DFT results

compound  space group  theory  γs [J/m^2]  ionisation energy (IE) for this crystal face [eV]
CrF2 (chromium(II) fluoride)  P21/c  r2SCAN+U, for its lowest face  0.22  5.12